Calculated properties

Formula, Case, Theory, Remark, Result
bare Cu(100), "reaction Ru(tmm)(CO)3 → C7H5O3Ru* + H* (by C-H scission; Ru(tmm)(CO)3 = tricarbonyl(trimethylenemethane)ruthenium), 1.01 nm² cell", r2SCAN+rVV10, this method missed its lab check on barriers; the adsorbed molecule has a nearly broken bond, activation barrier (from the adsorbed state) 1.67 eV
bare Ru(0001), "trihydrido(trimethylamine)aluminium adsorbed on a full inhibitor layer of butanethiol (bound by BuSH → C4H9S* + ½ H2; 5.7 per nm²), less one molecule per cell,, 1.57 nm² cell, gas at 10 Pa", transition-state theory on optB88-vdW//r2SCAN+rVV10, not checked against measurements; with estimated vibrations, "log10 of the equilibrium fractional coverage by the intact molecule, ignoring reactions (250 °C) -7.0"
amorphous HfO2 surface with an OH density of 6.7 nm⁻², "reaction O-[C5H10F3Si]* + Hf(NMe2)4 → O-Hf(NMe2)3* + [C5H10F3Si]NMe2 (Hf(NMe2)4 = tetrakis(dimethylamido)hafnium) at a full inhibitor layer of (dimethylamino)dimethyl(3,3,3-trifluoropropyl)silane (bound by SiMe2(C2H4CF3)(NMe2) + H* → SiC5H10F3* + C2H7N; 1.7 per nm²), less one molecule per cell,, at a gas pressure of 10 Pa, in a 1.19 nm² simulation cell", transition-state theory on optB88-vdW//r2SCAN+rVV10, not checked against measurements; an unconfirmed saddle; one patch of a glass that a learned potential made; the separated products may be too high; with estimated vibrations, "log10 of the net rate per site in s⁻¹, ignoring competing reactions (150 °C) -10.0; log10 of the net rate per site in s⁻¹, ignoring competing reactions (250 °C) -7.6; log10 of the net rate per site in s⁻¹, ignoring competing reactions (350 °C) -7.6"
clean TiN(100), "reaction TiBr4 → TiBr3* + Br* at a full inhibitor layer of butanethiol (bound by BuSH → C4H9S* + ½ H2; 5.6 per nm²), less one molecule per cell,, at a gas pressure of 10 Pa, in a 1.78 nm² simulation cell", transition-state theory on optB88-vdW//r2SCAN+rVV10, "not checked against measurements; an unconfirmed saddle; other bonds change too; the inhibitors move aside, over an unknown barrier; the product can fall back, so it assumes a further step that takes 1 s; the reference layer relaxed to a lower form; with estimated vibrations", "log10 of the net rate per site in s⁻¹, ignoring competing reactions (250 °C) -9.7; log10 of the net rate per site in s⁻¹, ignoring competing reactions (400 °C) -10.5; log10 of the net rate per site in s⁻¹, ignoring competing reactions (550 °C) -10.9"
amorphous SiO2 with 4.1 OH per nm², "reaction O-H* + Ru(tmm)(CO)3 → O-Ru(CO)3(tmm·H)* (Ru(tmm)(CO)3 = tricarbonyl(trimethylenemethane)ruthenium) at a full inhibitor layer of phenylphosphonic acid (bound by PhPO3H2 + OH* → PC6H6O3* + H2O; 3.4 per nm²), 1.45 nm² cell, gas at 10 Pa", transition-state theory on rev-vdW-DF2//r2SCAN+rVV10, "not checked against measurements; a surface atom is drawn up, over an unknown barrier; from a constrained structure, not a true saddle; one patch of a glass that a learned potential made; the slab has a lower form; with estimated vibrations", log10 of the rate constant of the reaction from the adsorbed state in s⁻¹ (250 °C) -36.6
bare W(110), "reaction Si(OH)(OtBu)3 → Si(OH)(OtBu)2* + OtBu* (Si(OH)(OtBu)3 = tris(tert-butoxy)(hydroxy)silane) at a full inhibitor layer of (dimethylamino)trimethylsilane (bound by SiMe3(NMe2) → SiC5H14N* + ½ H2; 2.0 per nm²), less one molecule per cell,, 1.48 nm² cell, gas at 10 Pa", transition-state theory on optB88-vdW//r2SCAN+rVV10, "not checked against measurements; an unconfirmed saddle; the product can fall back, so it assumes a further step that takes 1 s; with estimated vibrations", "log10 of the net rate per site in s⁻¹, ignoring competing reactions (150 °C) -16.6; log10 of the net rate per site in s⁻¹, ignoring competing reactions (250 °C) -13.9; log10 of the net rate per site in s⁻¹, ignoring competing reactions (350 °C) -14.2"